{"formula": "Ga2 La1", "sg": "No. 191", "xc": "r²SCAN, from the optical spectrum", "plasma energy of the free electrons [eV]": 3.84}
{"formula": "In1 Sb1 Sn1", "sg": "No. 156", "xc": "r²SCAN, from the optical spectrum", "plasma energy of the free electrons [eV]": 6.28}
{"formula": "La2 Ni1 Zn1", "sg": "No. 11", "xc": "r²SCAN+rVV10, from the optical spectrum", "plasma energy of the free electrons [eV]": 2.66}
{"formula": "As1 Sc3 Te2", "sg": "No. 12", "xc": "r²SCAN, from the optical spectrum", "plasma energy of the free electrons [eV]": 3.22}
{"formula": "Cs2CuCrS4", "sg": "Fddd", "xc": "r²SCAN, from the optical spectrum", "plasma energy of the free electrons [eV]": 0.91}
{"formula": "Cu2 Li2 Si1", "sg": "No. 166", "xc": "r²SCAN, from the optical spectrum", "plasma energy of the free electrons [eV]": 6.87}
{"formula": "S1 Se3 Y3", "sg": "No. 214", "xc": "r²SCAN, from the optical spectrum", "plasma energy of the free electrons [eV]": 2.70}
{"formula": "Al1 N2 Y3", "sg": "No. 194", "xc": "r²SCAN, from the optical spectrum", "plasma energy of the free electrons [eV]": 3.67}
{"formula": "Al2 Ni1 Y1", "sg": "No. 63", "xc": "r²SCAN, from the optical spectrum", "plasma energy of the free electrons [eV]": 3.93}
{"formula": "In1 Ni2 O4", "sg": "No. 227", "xc": "r²SCAN, from the optical spectrum", "plasma energy of the free electrons [eV]": 1.72}
{"formula": "Al4 Co5 Fe1", "sg": "No. 166", "xc": "r²SCAN, from the optical spectrum", "plasma energy of the free electrons [eV]": 3.05}
{"formula": "Ga3 Mg2 Mn1", "sg": "No. 63", "xc": "r²SCAN, from the optical spectrum", "plasma energy of the free electrons [eV]": 3.79}